LaEuVPO8 in I-4m2 | PBEsol | electronic DOS in a window of about ±0.4 eV centered on the Fermi energy: 0.734 states/eV per atom | spin polarization ratio near the Fermi energy: 90.49 % | largest atomic spin magnetic moment: 6.026 μ_B | alloy formation enthalpy from the I-4m2 parent compounds LaEuV2O8 and LaEuP2O8: 11.71 meV/atom
K2NaNb3O9 in P3m1 | AM05 (remark: doubtful: it includes the strain energy of another functional's geometry) | heat of formation: -2.56 eV/atom
TiS2 in I41/amd, Nb substituting for Ti, 1 in 8 | PET-OMat-S (machine-learned potential) | substitution energy E_sub: 0.93 eV
2H-SiC in P63mc, (10-10) surface, 10.7 Å film, hydrogen-capped | PBEsol+D3(BJ) (remark: doubtful: it includes the strain energy of another functional's geometry) | surface energy referenced to the bulk and molecular H2: 0.333 J m⁻²
Cr4GaAlC2 in P-6m2, P on the C site (PC), 12.5% P doping | PBE (remark: doubtful) | cell length a: 2.903 angstrom | cell parameter along the c axis: 12.65 angstrom | average bond length at the dopant site (6 nearest neighbors): 2.161 angstrom | ΔV_atom/V_atom: 3.892 %
NiNbO4 in P2/c, (001) surface, 9.9-Å-thick slab | HSE06 (remark: doubtful: this k-mesh is coarse for a metal) | electron affinity χ: 6.68 eV
MnBi2Se2Te2 in R-3m | LDA (remark: doubtful: it includes the strain energy of another functional's geometry) | heat of formation: -0.20 eV/atom
RhCu2Ag in P2/m | PBEsol | computed E_gap: 0.00 eV
Li3Cd in Fm-3m, (110) surface, 9.3 Å film | PBEsol | nearest-neighbor distance averaged over all atoms: 2.812 angstrom | vertical distance between the film's topmost and bottommost nuclei: 7.474 angstrom | min. internuclear distance: 2.782 angstrom
HfMoZrTiO8 in P2 | PBEsol | density: 5.777 g cm⁻³ | nearest-neighbor distance averaged over all atoms: 1.986 angstrom | cell length a: 5.556 angstrom | unit-cell edge length b: 5.560 angstrom | cell parameter along the c axis: 5.752 angstrom | cell angle beta (conventional cell): 118.8 °
TiAsCl, neutral vacant Cl site (VCl) in a sheet, 36 atoms per supercell | HSEsol (remark: doubtful) | net spin magnetization integrated over the cell: 1 μ_B
BiInAsSb in R3m, (11-20) surface, 6.2-Å-thick slab | PBEsol | nearest-neighbor distance averaged over all atoms: 2.830 angstrom | vertical distance between the film's topmost and bottommost nuclei: 4.541 angstrom | min. internuclear distance: 2.677 angstrom
KPt2S3 in R-3m, neutral vacant K site (VK), 24-atom simulation cell, with respect to the elemental phases | WC (remark: doubtful: it includes the strain energy of another functional's geometry) | defect formation energy: 3.33 eV
In3Ga3S2Se4, 2D form | PBE+D3 (remark: doubtful) | IP: 6.07 eV
CdZnCl2Br2 in Cm, 2D form, 2 ML | PBE+D3(BJ) | computed minimum direct energy gap: 3.394 eV
PbF2, (001) film, about 8 Å thick, with Sn for the outermost Pb | LDA | IP: 6.63 eV
tetragonal SiS2 in I-42d, (110) surface, 13.3 Å film | PBE+D3(BJ) (remark: doubtful: it includes the strain energy of another functional's geometry) | surface energy σ: 0.80 J m⁻²
sodium lanthanum oxide in I41/amd, (001) surface, 11.4-Å-thick slab | HSE06@PBE | IP: 4.26 eV
CdI2-type iron(II) bromide, 2D form, 1-layer | LDA | magnetic moment: 1.33 μB/atom
Zr3CN, (0001) film, about 10 Å thick, with Si for the outermost C | PBEsol | nearest-neighbor distance averaged over all atoms: 2.268 angstrom | geometric thickness (center to center of the outermost atoms): 11.25 angstrom | nearest-neighbour distance from a substitution site to the rest of the slab: 2.640 angstrom
rutile ruthenium dioxide, neutral vacant Ru site (VRu), +1% biaxial (001) strain, 24-atom supercell, Ru-rich conditions | BLYP (remark: doubtful: it includes the strain energy of another functional's geometry) | defect formation energy: 3.19 eV
C14 Laves phase TaCo2, (10-10) surface, 4.1-Å-thick slab | PBEsol | WF: 4.19 eV
YScSi2O7 in C2, neutral vacant Si site (VSi), 33 atoms per supercell | PBEsol (remark: doubtful: the run may have ended in a false, metastable or unconverged electronic or spin state) | computed largest energy gap near the Fermi level: 3.132 eV | computed energy separation between the highest filled and lowest empty states: 0.433 eV
Mg3ZnSe4 in P-43m | PW91 | mh* (harmonic average over directions): 0.430 mₑ
MgZn2Te3 in Imm2, Al on the Zn site (AlZn), 1-in-10 replacement | PBEsol (remark: doubtful) | substitution energy E_sub: 1.08 eV
Cs3KCl2I2 in I4/mmm | PET-OMAD-S (machine-learned potential) | volume: 46.9 Å³ per atom
Sn2Si3Ge5 in Cm | PBE | volume: 24.8 Å³ per atom
ε-Ag3Sn, (100) surface, 9.6-Å-thick slab | PBEsol | electronic DOS in a window of about ±0.2 eV centered on the Fermi energy: 0.269 states/eV per atom
ZnTlGaO4 in R3m, neutral antisite Ga on the Tl sublattice (GaTl), 28-atom simulation cell, with respect to the elemental phases | SevenNet-l3i5 (machine-learned potential) | defect formation energy: -2.44 eV
CaFI in P63/mmc, (11-20) surface, 5.5-Å-thick slab | PBE | nearest-neighbor distance averaged over all atoms: 2.495 angstrom | vertical distance between the film's topmost and bottommost nuclei: 3.405 angstrom | min. internuclear distance: 2.216 angstrom
CoCuAl2 in P4/mmm, neutral vacant Al site (VAl), 32-atom simulation cell, with respect to the elemental phases | PBEsol | defect formation energy: 2.32 eV
tetragonal BaFe2As2 in I4/mmm | PBEsol | cell length a: 3.901 angstrom | cell parameter along the c axis: 12.35 angstrom | density: 7.047 g cm⁻³ | nearest-neighbor distance averaged over all atoms: 2.499 angstrom | min. internuclear distance: 2.288 angstrom; vs observed: a = 3.96, c = 12.99 Å (tetragonal, 298 K)